Simulation summary

LDA run on orthorhombic InI (indium(I) iodide) [No. 63] (remark: doubtful: it includes the strain energy of another functional's geometry) finished: ΔE_f = -0.7 eV/atom; vs experimental value: formation enthalpy -116.3 kJ/mol (298 K)
GGA-PBE run on stannite-type copper manganese tin sulfide finished: ΔE_f = -0.4 eV/atom
LDA run on orthorhombic SnPbSi2CGe3 [No. 25], 1 + 1 superlattice (remark: doubtful: it includes the strain energy of another functional's geometry) finished: ΔE_f = 0.3 eV/atom
GGA-PBEsol run on SnPtS4 [C2/m] (remark: doubtful: it includes the strain energy of another functional's geometry) finished: ΔE_f = -0.4 eV/atom
MACE-MPA-0 (machine-learned potential) run on AlBNAs [P3m1] finished: ΔE_f = -0.6 eV/atom
PBE+D3 run on trigonal In2Ga4AsPSb4 [No. 156], 2 + 2 superlattice finished: ΔE_f = -0.2 eV/atom
SevenNet-0 (machine-learned potential) run on tetragonal ZnCdO2 [No. 115] finished: ΔE_f = -1.2 eV/atom
RPBE run on tetragonal InBSb2 [No. 115] (remark: doubtful: it includes the strain energy of another functional's geometry) finished: ΔE_f = 0.4 eV/atom
GGA-PBEsol run on Heusler VCo2Sn (remark: doubtful) finished: ΔE_f = -0.1 eV/atom
GGA-PBEsol run on Ag2InSn [P2/m], 3 + 3 superlattice finished: ΔE_f = 0.0 eV/atom
MACE-MPA-0 (machine-learned potential) run on cubic perovskite silver tantalate finished: ΔE_f = -2.1 eV/atom
LDA run on orthorhombic La4Sb2F4BrCl [No. 25], 2 + 2 superlattice (remark: doubtful: it includes the strain energy of another functional's geometry) finished: ΔE_f = -2.8 eV/atom